monoclinic MoCr₅ (space group C2/m) by DFT-LDA -> density of states within about 0.2 eV of the Fermi level 0.748 states/eV per atom
hexagonal Ca₄N₂ClI (space group P6̄m2), under uniaxial strain of -1% in the [112̄0] direction by hybrid DFT (HSE06) (remark: without LO-TO splitting) -> highest zone-center phonon 501 cm⁻¹
InGa4P2As3 (space group R3m) by DFT (PBEsol) -> volume 22.7 Å³ per atom
scheelite-type YAsO₄ by G0W0+BSE -> binding energy of the lowest direct exciton 0.985 eV, energy of the lowest bright exciton 6.611 eV, refractive index at 589 nm with excitons 1.882
tetragonal HfW₂VC₄ (space group P4/mmm), at the lattice parameters of HfTa₂VC₄ by HISS -> density of states within about 0.2 eV of the Fermi level 0.340 states/eV per atom
orthorhombic ordered Zn₀.₂₅Hg₀.₇₅S (space group Amm2) by DFT (r2SCAN) -> density 6.484 g/cm³, mean distance to the nearest neighbour 2.440 Å, lattice constant a 4.102 Å, lattice constant b 10.19 Å, lattice constant c 9.747 Å, mean distance from Zn to its 4 nearest neighbours 2.379 Å
Mg2NaAlTe4 (space group I-42m) by PET-OMAD-S (machine-learned potential) (remark: without LO-TO splitting) -> highest zone-center phonon 307 cm⁻¹
tetragonal K₂SrSnS₄ (space group I4̄2m), (001) in-plane biaxial strain of -3% by r²SCAN+D3(BJ) -> lowest optical phonon at the zone centre (negative if imaginary) 77.00 cm⁻¹, mean electronic relative permittivity 4.487, long-wavelength refractive index (mean over directions) 2.118, birefringence (extraordinary less ordinary index) 0.070
In2BAlSb2P2 (space group P1) by PET-OMat-S (machine-learned potential) -> formation energy -0.07 eV per atom
trigonal ScInPbCl₆ (space group P312), at the lattice parameters of ScInPbBr₆ by DFT-LDA -> lowest optical phonon at the zone centre (negative if imaginary) 20.67 cm⁻¹
K3VO4 (space group I-42m), +1% biaxial strain in the (001) plane by DFT (r2SCAN) -> energy relative to the unstrained cell 0.351 meV/atom, mean in-plane stress, positive in tension 0.275 GPa
tetragonal Zn₅Ag (space group P4/mmm) by SCAN -> density of states within about 0.2 eV of the Fermi level 0.262 states/eV per atom